Simulation summary

According to DFT (r2SCAN), a Ga atom (bonded to 5 O at 1.87 to 2.12 Å) in a-InGaZnO (In:Ga:Zn = 2:3:1) (quenched sample no. 4, free of defects) (remark: such values missed their lab check; a learned potential made the glass) has a ⁷¹Ga quadrupole coupling C_Q (eQV_zz/h) of 12.5 MHz and an EFG tensor asymmetry of 0.12.
According to r2SCAN+rVV10, the etch step *NH + HF(g) → F (on 1 Mo) + *NH-H (HF splitting its H-F bond; once the site has reacted with 1 HF) on bare β-Mo2N(001) (1.44 nm² cell) (remark: r2SCAN+rVV10's magnetism here may be an artefact; the surface is metastable, as it has a lower form) has a zero-point energy correction to the pre-reaction adsorption energy of 0.05 eV and a ZPE(product) − ZPE(separated reactants) of 0.13 eV.
According to r2SCAN+rVV10, the band of the antisymmetric C-H stretch of CH3 bonded to Si (6 modes per cell) at the reacting site before the step O-SiMe3* + InMe3 → O-InMe2* + SiMe4 (earlier: SiMe3(NMe2) binds at O-H and loses NMe2 as HNMe2) on Q³ α-cristobalite SiO2(101) surface (4.9 SiOH nm⁻²) (lateral cell size 1.6 nm²) (remark: such values missed their lab check in r2SCAN+rVV10) has a lowest harmonic frequency in the band of 3089 cm^-1, a position of the band's highest-lying mode in the harmonic approximation of 3098 cm^-1, a harmonic frequency ω seen with the IR field perpendicular to the surface plane of 3097 cm^-1 and a harmonic wavenumber ν̃ probed by an in-plane electric field of 3091 cm^-1.
According to HSE06 ΔSCF on r2SCAN+rVV10 geometries, a C atom (in C9H21O3Ti; bonded to 3 H and C; one of 6 alike) of the adsorbed product of the step O-H* + Ti(OiPr)4 → O-Ti(OiPr)3* + iPrOH on hydroxylated monoclinic HfO2(001), with 7.6 bridging OH per nm² (coverage 0.95 per nm²) (remark: not checked against measurements; the product may have lower forms) has a core-level C 1s binding-energy shift (relative to C bonded to 3 H and C in gaseous Ti(OiPr)4) of -0.35 eV.
According to r2SCAN on r2SCAN+rVV10 geometries, one Kr atom in LaAlO3 with an amorphous structure (remark: not checked against measurements; a learned potential made the glass; in some cells the energy may include a settling of the glass, or counted from a lower form of the glass) has a dissolution energy at the most favourable site (referenced to the free gas, negative for binding, 5-cell median) of 1.40 eV.
According to DFT-PBEsol, the Pd_n cluster (n = 2) adsorbed on a 1T-phase PtSe2 monolayer (lowest-energy isomer identified, without surface reaction) (remark: the same calculation in r2SCAN+rVV10 missed its lab check; rests on an intact structure that is metastable against reacting with the surface) has an average adatom–adatom binding energy per atom of the cluster, isolated-adatom reference (positive = attractive) of 0.10 eV, an energy required to detach a single atom from the cluster onto the bare surface as an isolated adatom of 0.19 eV, a formation energy per metal atom (reference: bulk metal) of 1.51 eV and an average binding energy per atom of the supported cluster, free-atom reference (positive = bound) of 2.94 eV.
At the harmonic transition-state theory on optB88-vdW//rev-vdW-DF2 level, Al(CH3)3* → Al(CH3)2* + CH3* on Mo(321) precovered with 6.3 Br atoms/nm² (simulation cell of 1.11 nm² in the surface plane) (remark: the same calculation in rev-vdW-DF2 missed its lab check on clean surfaces' barriers; an adsorbed state may be short-lived; may be too fast, as any rise to the separated fragments isn't counted) shows a log10 k_fwd (s⁻¹) at 200 °C of 11.1, a log10 k_fwd (s⁻¹) at 300 °C of 11.5 and a log10 k_fwd (s⁻¹) at 400 °C of 11.8.
According to PBE0-D3(BJ)/SMD//B3LYP-D4, the aqueous cleavage of the Si-Si bond of SiF2-Si on an edge of a ten-atom cage cut from silicon and capped with H, as on a (100) face (a cluster model of silicon) by HF2⁻ with NH4⁺ (3 further explicit waters, etchant at 1 mol/L, its parts already together, associative path) (remark: this method missed its lab check) has a G_rel of the reactant complex (RC) at 25 °C, with the infinitely separated reactants set to zero of 31.4 kJ mol⁻¹, a Gibbs free energy change at 25 °C from the separated reactants to transition state 1 (Si-F bond-forming step) of 35.7 kJ mol⁻¹, a relative free energy ΔG of the adduct IM1 at 25 °C (separated reactants taken as zero) of 11.1 kJ mol⁻¹, a free energy of intermediate 2, with the bond cleaved and a new group on the centre, relative to the isolated reactants at 25 °C of 45.3 kJ mol⁻¹, a free energy of the third transition state (Si–O bond forming, hydrogen transfer) with respect to the isolated reactants at 25 °C of 57.2 kJ mol⁻¹ and a product-complex free energy at 25 °C, referenced to the free reactants of -92.7 kJ mol⁻¹.
At the optB86b-vdW on r2SCAN geometries level, solute Cr atoms in moly disilicide [I4/mmm] (element-rich limits at μi = μi(pure element) or where a vacancy formation energy reaches zero, other compounds neglected) (remark: not checked against measurements; may not be converged with the cell's size; this route is in doubt) shows an activation energy for interstitial diffusion at equilibrium under Mo-rich conditions, referenced to the most stable site of 5.97 eV and an activation energy for interstitial diffusion at equilibrium under Si-rich conditions, referenced to the most stable site of 7.35 eV.
At the harmonic transition-state theory on rev-vdW-DF2 level, the reaction Si(CH3)3(OCH(CH2N(CH3)2)(CH3))* → Si(CH3)2(OCH(CH2N(CH3)2)(CH3))* + CH3* on Cu(111) (remark: this method missed its lab check on barriers) shows a log10 k_fwd (s⁻¹) at 200 °C of -7.4, a log10 k_fwd (s⁻¹) at 300 °C of -4.2, a log10 k_fwd (s⁻¹) at 400 °C of -2.0, a log10 of the site-normalized backward rate constant in s⁻¹ at unit coverages, 300 °C of -0.2 and a log10 of the reactive sticking probability at 300 °C of -15.1.
At the hybrid DFT (HSE06) level, O interstitial near the amorphous Al2O3/amorphous InGa3Zn2O8 interface (distance to interface 1 = 5.4 Å, in a-Al2O3, local coordination 1 Al + 1 O at q = 0, 3 Al at q = -2) (remark: one site in one model; a metastable level; this method missed its lab check) shows a (0/-1) charge transition level above the a-InGa3Zn2O8 VBM of 2.67 eV, a trap depth below the conduction band of amorphous InGa3Zn2O8, 0/-1 transition of 0.19 eV, a (0/-1) charge transition level above the a-Al2O3 VBM of 2.31 eV, a trap depth below the conduction band of amorphous Al2O3, 0/-1 transition of 3.13 eV, a (-1/-2) charge transition level above the a-InGa3Zn2O8 VBM of 1.28 eV and a trap depth below the conduction band of amorphous InGa3Zn2O8, -1/-2 transition of 1.58 eV.
According to ωB97M-V/SMD//B3LYP-D4, the aqueous cleavage of the Ge-Si bond of Ge(SiH3)(OH)2-SiH3 (a cluster model of SiGe) by HF (2 further explicit waters, etchant at 1 mol/L, direct path with no adduct) (remark: this method missed its lab check; ωB97M-V's barriers for Ge and SiGe are far above those from measured etch rates) has a gas-phase electronic contribution to the activation free energy at 25 °C of 133.8 kJ mol⁻¹, a solvation contribution to the Gibbs free energy of activation (implicit solvent, 25 °C) of -27.3 kJ mol⁻¹, a ZPE correction to the activation free energy at 25 °C of 1.4 kJ mol⁻¹, a thermal enthalpy contribution to the Gibbs free energy of activation at 25 °C of -1.6 kJ mol⁻¹ and a ΔG‡ − ΔH‡ at 25 °C (entropic term, −TΔS‡) of 51.6 kJ mol⁻¹.